Sc4FePd3 (space group P4/mmm) was studied in r2SCAN, where its permittivity at 633 nm (ε1) equals -5.4 and its permittivity at 633 nm (ε2) equals 9.3.